{"formula": "La₃CrAlS₇", "sg": "P6₃, No. 173", "case": "neutral native La interstitial (Laᵢ), 24-atom cell", "xc": "DFT (r2SCAN)", "total magnetic moment per cell [Bohr magnetons]": 9, "maximum site-projected spin moment [Bohr magnetons]": 3.768}
{"formula": "Ca₆Zn₅Ga", "sg": "Cmmm, No. 65", "case": "(010) surface, 7.6 Å film", "xc": "DFT (r2SCAN)", "WF [eV]": 3.10}
{"formula": "Co₃NiSi₈", "sg": "P4/mmm, No. 123", "case": "substitutional Bi impurity at the Si site (Bi_Si) (next to 2 Co and 2 Ni), 1 in 32", "xc": "r²SCAN+SOC", "remark": "doubtful: it includes the strain energy of another functional's geometry", "substitutional energy [eV]": 3.62}
{"formula": "Sr4Ir4Ga2SiGe", "sg": "I4mm", "xc": "vdW-DF-cx", "ΔEf [eV/atom]": -0.64}
{"formula": "CaMgAu4In2", "sg": "C2/m", "xc": "DFT (r2SCAN)", "mean atomic volume [Å3/atom]": 20.4}
{"formula": "SnPt₂S₂Se₄", "sg": "P3m1, No. 156", "case": "neutral missing Se atom (v_Se) (site 4 of 4), 36-atom cell, from the pure elements", "xc": "HSE06+D3(BJ)", "remark": "doubtful: it includes the strain energy of another functional's geometry", "defect formation enthalpy ΔHf [eV]": 2.50}
{"formula": "Y5Co2Si", "sg": "Fmmm", "case": "Ca substituting for Y (5-fold site), 1 in 20", "xc": "hybrid DFT (HSE06)", "remark": "doubtful: it relaxed to a cell whose proportions differ from the given one's by over 8%", "substitutional energy [eV]": 0.32}
{"formula": "Ti₄CrN₅", "sg": "R3̄m, No. 166", "xc": "DFT (LDA)", "remark": "doubtful: it includes the strain energy of another functional's geometry", "ΔEf [eV/atom]": -1.85}
{"formula": "Cs₂SCl₄Br₂", "sg": "I4/mmm, No. 139", "case": "(101) surface, 11.9 Å film", "xc": "PET-OMat-S (machine-learned potential)", "γ_surf [J/m^2]": 0.04}
{"formula": "Nb2W3Mo2", "sg": "R-3m", "case": "neutral W vacancy (next to 6 Mo and 2 W), 28-atom cell, from the pure elements", "xc": "r²SCAN+SOC", "defect formation enthalpy ΔHf [eV]": 4.91}
{"formula": "Pb₄ZnSn₃Se₄Te₄", "sg": "C2/m, No. 12", "xc": "MACE-MPA-0 (machine-learned potential)", "mean atomic volume [Å3/atom]": 31.0}
{"formula": "IrRh₂Pt", "sg": "P4/mmm, No. 123", "case": "(110) surface, 9.6 Å film", "xc": "HSEsol+SOC", "WF [eV]": 5.50}
{"formula": "Mg₂AgInSe₄", "sg": "I4̄2m, No. 121", "xc": "hybrid DFT (HSE06)", "calculated bandgap energy [eV]": 2.23}
{"formula": "Nb₂WMoSe₈", "sg": "P6̄m2, No. 187", "case": "neutral W on the Se site (W_Se) (site 3 of 4), 36-atom cell, from the pure elements", "xc": "r²SCAN+D3(BJ)-ATM", "remark": "doubtful: it includes the strain energy of another functional's geometry", "defect formation enthalpy ΔHf [eV]": 4.90}
{"formula": "HfZrTiPdNi3As4", "sg": "P1", "xc": "r²SCAN0", "calculated HOMO-LUMO energy gap ΔEHL [eV]": 0.042}
{"formula": "Na₅InO₄", "sg": "Pmmn, No. 59", "case": "(001) surface, 10.9 Å film", "xc": "r²SCAN+rVV10", "remark": "doubtful: it includes the strain energy of another functional's geometry", "γ_surf [J/m^2]": 0.89}